DFT results

r²SCAN predicts that RhTbO3 (space group Pnma, No. 62) (evaluated at temperature T = 600 K) has a median free path (heat carriers) of 8.0 nm, a median speed (heat carriers) of 2.6 km/s and a median lifetime (heat carriers) of 2.3 ps.
HSE06+SOC gives negative charge carriers (e⁻) in In3ZnAsTe4 (space group P1, No. 1) a Seebeck coefficient at 900 K (doping 1e+18 per cm³) of -388 μV/K, a Seebeck coefficient at 900 K (doping 1e+19 per cm³) of -215 μV/K and a Seebeck coefficient at 900 K (doping 1e+20 per cm³) of -143 μV/K.